Compound, Space group, System, Theory, Remark, Result
wurtzite-structure Al0.67Sc0.33N with 2.08% of its cation sites occupied by La, -, "fully relaxed, one Al31Sc16LaN48 SQS, lowest unconstrained polarization switching pathway found for 48 f.u.", r2SCAN, not checked against measurements, energy barrier for polarization reversal 68.5 meV per formula unit
"model native oxide of W: a-WO3, 4.1 OH nm⁻²", -, "reaction C2H5O* + H* → EtOH at a full inhibitor layer of ethanol (bound by EtOH + OH* → C2H5O* + H2O; 3.4 per nm²), in-plane cell area 1.46 nm²", r²SCAN+rVV10, "this method missed its lab check on layers' densities and losses; may be too low, as electrons probably enter the slab's coarsely sampled conduction band; one patch of a glass that a learned potential made", energy barrier 0.28 eV; ΔE_rxn to the adsorbed products 0.23 eV; energy of reaction to the separated products 2.15 eV; energy of desorption of the volatile product 1.92 eV
"O-transfer step from adsorbed CHC(O)CF(O)O to the Cu(111) surface, CHC(O)CF(O)O* → CHC(O)CFO* + O*", -, -, optB88-vdW//rev-vdW-DF2, the same calculation in rev-vdW-DF2 missed its lab check, activation energy (E_a) relative to the adsorbed reactant state 0.28 eV
solid Co2(C8H12O)(CO)6 (C8H12O has SMILES C#CC1(O)CCCCC1), -, "molecular crystal in the P-1 structure, primitive cell of 4 formula units", r²SCAN-D4//rev-vdW-DF2, the same calculation in rev-vdW-DF2 missed its lab check on differences between like compounds, "static sublimation energy without vibrational contributions 108.1 kJ/mol; enthalpy of sublimation at 298 K, estimated as the static sublimation energy minus 2RT 103.1 kJ/mol; D4 dispersion contribution to the static sublimation energy 68.5 kJ/mol"
gas-phase reaction [HfH4]2 → 2 HfH4, -, -, r²SCAN-D4//PBE0-D3(BJ), not checked against measurements, dissociation enthalpy ΔH at 298 K 169.2 kJ/mol
"monoclinic Hf0.5Zr0.5O2, space group P21/c, with Lu on 3.12% and Ta on 3.12% of cation sites", -, "unstressed, disorder represented by a single Hf15Zr15LuTaO64 quasirandom cell", HSE06 on r²SCAN+rVV10 geometries, not checked against measurements, calculated E_g (counting any defect levels) 5.21 eV
an extra H atom in amorphous Ti37Al27C36, -, "in one cell, at the most stable site, with nearby atoms Ti 1.92, Ti 1.99, Ti 2.03, Ti 2.22 Å away, without zero-point energy", r2SCAN, not checked against measurements; a learned potential made the glass, dissolution energy per atom from gaseous H2 at the most stable site -0.32 eV
anatase TiO2 with 4 Te for Ti in 8 formula units, -, "one quasi-random cell, stress-free, space group P1, the ideal anatase cell's axes a ≤ b, single domain at 0 K and fixed strain", PBEsol, "the same calculation in r2SCAN+rVV10 missed its lab check; the anatase cell is partly reconstructed; functionals give different forms of the anatase cell; the cell is polar, so this may be a frozen ferroelectric's response", minimum principal static relative permittivity 22.4; middle principal value of the diagonalised static permittivity tensor 26.0; largest principal component of the total (electronic + ionic) static dielectric tensor 46.3
amorphous Al2O3 with 7.2 OH per nm², -, "reaction [C6H4N3]* + MoO2Cl2 → Cl* + [C6H4N3]MoO2Cl at a full inhibitor layer of benzotriazole (bound by benzotriazole + OH* → C6H4N3* + H2O; 3.6 per nm²), less one molecule per cell,, 1.11 nm² cell, gas at 10 Pa", transition-state theory on r²SCAN+rVV10, "not checked against measurements; from a constrained structure, not a true saddle; one patch of a glass that a learned potential made; the slab has a lower form; with estimated vibrations", "base-10 logarithm of the per-site net rate in s⁻¹ at 250 °C, assuming no competing reactions -6.7; base-10 logarithm of the per-site net rate in s⁻¹ at 400 °C, assuming no competing reactions -5.5; base-10 logarithm of the per-site net rate in s⁻¹ at 550 °C, assuming no competing reactions -4.7"
the gas-phase dissociation ZrF4(PMe3)⁺ → ZrF4⁺ + PMe3, -, -, ωB97M-V//ωB97X-D3(BJ), not checked against measurements, dissociation energy (T = 0 K) 6.19 eV
Cu2O, Pn-3m, "Cl on O's site next to a vacancy of O, charge -1", r2SCAN, such values missed their lab check, "O 1s initial-state CLS (binding-energy scale, perfect-crystal reference) of one atom at a distance of 3.6 Å from the defect centre -0.29 eV; O 1s initial-state CLS (binding-energy scale, perfect-crystal reference) of one atom at a distance of 3.8 Å from the defect centre -0.76 eV; O 1s initial-state CLS (binding-energy scale, perfect-crystal reference) of one atom at a distance of 4.5 Å from the defect centre -0.67 eV; O 1s initial-state CLS (binding-energy scale, perfect-crystal reference) of one atom at a distance of 6.0 Å from the defect centre -0.80 eV"
two-atom system of uncharged Mn and Ag in free space, -, "lowest state found, referenced to the free atoms", scalar-relativistic ωB97M-V, not checked against measurements, V(r = 0.25 Å) 11880.9 eV; V(r = 0.3 Å) 7621.1 eV; V(r = 0.35 Å) 5123.6 eV; V(r = 0.4 Å) 3569.0 eV; V(r = 0.45 Å) 2563.1 eV; V(r = 0.5 Å) 1892.4 eV